Simulation summary

[DFT-LDA] HfSnS2Se2, Cl incorporated on the S sublattice in a sheet, 25% Cl-doped (remark: doubtful): E_vac − EF = 5.4 eV
[r2SCAN meta-GGA] ordered W0.5Mo0.5(010) slab in Cmmm, #65, 4.5 Å slab: E_vac − EF = 4.6 eV
[DFT (PBE)] ordered Nb0.5Ta0.5(100) slab in Cmmm, #65, 8.2 Å slab: E_vac − EF = 3.6 eV
[PBE+D3(BJ)] copper(II) oxide (CuO) in P4_2/mmc, #131, (101) surface plane, 10.3 Å slab: E_vac − EF = 5.5 eV [experiment: CuO (tenorite, C2/c): work function 5.3 eV]
[DFT-LDA] Nb2W2MoS10, Sb incorporated on the S sublattice (site 4 of 5) in a sheet, 1 out of 20 (remark: doubtful): E_vac − EF = 5.8 eV
[DFT (PBE)] NiZrP2(100) slab in P4/nmm, #129, 3.6 Å slab: E_vac − EF = 4.5 eV
[PW91] In6Al(100) slab in C2/m, #12, 17.5 Å slab: E_vac − EF = 3.9 eV
[DFT (PBEsol)] Pt2Ni2GeSi in P3m1, (11-20) surface, 5.9 Å film: E_vac − EF = 4.9 eV
[PBEsol+D3(BJ)] AgCu2Sn(100) slab in Ama2, #40, 4.4 Å slab: E_vac − EF = 4.4 eV
[DFT (PBEsol)] ordered AlSe0.5S0.5, neutral Al vacancy (next to 1 Al and 3 S) in a sheet, 36-atom simulation cell (remark: doubtful): E_vac − EF = 5.6 eV
[DFT (PBE)] NiPd(11-20) slab in R-3m, #166, 3.9 Å slab: E_vac − EF = 4.4 eV
[DFT-LDA] hcp copper(0001) slab in P6_3/mmc, #194, 12.5 Å slab: E_vac − EF = 5.3 eV [experiment: Cu (fcc, Fm-3m): work function 4.4 eV (polycrystal)]
[DFT (PBE)] ordered Hf0.5Zr0.5N(100) slab in Pmmn, #59, 7.9 Å slab: E_vac − EF = 3.8 eV
[DFT (PBEsol)] ZrGa3(100) slab in I4/mmm, #139, 7.8 Å slab: E_vac − EF = 4.3 eV
[revPBE] SrPtZnGa(11-20) slab in R3m, #160, 10.9 Å slab: E_vac − EF = 3.4 eV
[DFT (PBEsol)] theta-tantalum mononitride(11-20) slab, 7.3 Å slab: E_vac − EF = 4.5 eV [experiment: TaN (phase not stated): work function 4.3 eV (film, approximate, gate metal)]
[PBE+D3] MgAg2Al(110) slab in Fm-3m, #225, 4.6 Å slab: E_vac − EF = 4.1 eV
[DFT (PBE)] In in Im-3m, (111) surface, 10.7 Å film: E_vac − EF = 3.7 eV [experiment: In (tetragonal, I4/mmm): work function 4.12 eV]
[r2SCAN meta-GGA] B2 ruthenium monosilicide(110) slab, 12.3 Å slab: E_vac − EF = 5.0 eV
[DFT (PBE)] PtCuAl(010) slab in Ima2, #46, 13.1 Å slab: E_vac − EF = 4.7 eV
[DFT (PBE)] Fe2SeTe in P-6m2, (11-20) surface, 8.0 Å film: E_vac − EF = 4.9 eV
[DFT (PBE)] fcc palladium(001) slab, 3.9 Å slab: E_vac − EF = 4.9 eV [experiment: Pd (fcc, Fm-3m): work function 5.12 eV]
[DFT (PBE)] HfPtBi(110) slab in I4mm, #107, 4.8 Å slab: E_vac − EF = 3.9 eV
[r2SCAN meta-GGA] HfTaNbC3(11-20) slab in P3m1, #156, 8.0 Å slab: E_vac − EF = 3.7 eV
[DFT (PBEsol)] Cu3Au-type MnPt3(111) slab, 8.9 Å slab: E_vac − EF = 5.3 eV
[DFT (PBEsol)] NiFe(11-20) slab in P-6m2, #187, 3.7 Å slab: E_vac − EF = 4.4 eV
[DFT-LDA] TiFeSb, (110) film, about 8 Å thick (remark: doubtful): E_vac − EF = 4.4 eV
[DFT-LDA] Sn2Si3C2Ge3 in R3m, (11-20) surface, 7.4 Å film: E_vac − EF = 4.6 eV
[DFT (PBE)] Pb3SiC2, 2D sheet (remark: doubtful): E_vac − EF = 4.5 eV
[optB86b-vdW] W, (110) film, about 11 Å thick, with Ag for the outermost W: E_vac − EF = 4.8 eV
[DFT (PBE)] half-Heusler ScAuSn(110) slab in F-43m, #216, 11.3 Å slab: E_vac − EF = 4.1 eV
[r2SCAN meta-GGA] α-strontium disilicide(001) slab, 6.6 Å slab: E_vac − EF = 3.4 eV